Simulation summary

When monoclinic C13H16FNO in P21 is calculated with r2SCAN+rVV10, the electron density of states mass is 7.2 m_e, the effective density of conduction states at 300 K is 4.9e+20 per cm³, the distance to the next conduction band is 0.00 eV, the hole mass is 25 m_e, the hole density of states mass is 12 m_e and the effective density of valence states at 300 K is 9.9e+20 per cm³. We ran r2SCAN+rVV10 on rhombohedral Pb2ScPaS6 in R3 and found that its electron density of states mass is 14 m_e, its effective density of conduction states at 300 K is 1.3e+21 per cm³, its distance to the next conduction band is 0.10 eV, its hole mass is 2.1 m_e, its hole density of states mass is 4.6 m_e and its effective density of valence states at 300 K is 2.5e+20 per cm³. When orthorhombic Hf2SnF11 in Ibam is calculated with r²SCAN, the electron density of states mass is 10 m_e, the effective density of conduction states at 300 K is 7.9e+20 per cm³, the distance to the next conduction band of its spin is 0.00 eV, the hole mass is 10 m_e, the hole density of states mass is 11 m_e and the effective density of valence states at 300 K is 9.3e+20 per cm³. When BaAg2PuCl8 in P-1 is calculated with r2SCAN+rVV10, the electron density of states mass is 16 m_e, the effective density of conduction states at 300 K is 1.5e+21 per cm³, the distance to the next conduction band of its spin is 0.32 eV, the distance to the conduction bottom of the other spin is 1.19 eV, the hole mass is 3.8 m_e and the hole density of states mass is 4.4 m_e. We ran r2SCAN+U+rVV10 on KNiIrBr6 in P312 and found that its electron density of states mass is 6.6 m_e, its effective density of conduction states at 300 K is 4.2e+20 per cm³, its distance to the next conduction band of its spin is 0.00 eV, its distance to the conduction bottom of the other spin is 0.20 eV, its hole mass is 5.4 m_e and its hole density of states mass is 7.0 m_e. We ran r²SCAN on orthorhombic K2Cd2(SO4)3 and found that its electron density of states mass is 0.56 m_e, its effective density of conduction states at 300 K is 1.1e+19 per cm³, its distance to the next conduction band is 0.87 eV, its hole mass is 13 m_e, its hole density of states mass is 11 m_e and its effective density of valence states at 300 K is 8.8e+20 per cm³. We ran r²SCAN on alpha-europium molybdate and found that its electron density of states mass is 15 m_e, its effective density of conduction states at 300 K is 1.4e+21 per cm³, its distance to the next conduction band of its spin is 0.00 eV, its distance to the conduction bottom of the other spin is 3.16 eV, its hole mass is 10 m_e and its hole density of states mass is 7.3 m_e. We ran r2SCAN+U on Li2FeSiO4 in Pnma and found that its electron density of states mass is 0.65 m_e, its effective density of conduction states at 300 K is 1.3e+19 per cm³, its distance to the next conduction band of its spin is 0.24 eV, its hole density of states mass is 28 m_e, its effective density of valence states at 300 K is 3.7e+21 per cm³ and its distance to the next valence band of its spin is 0.00 eV.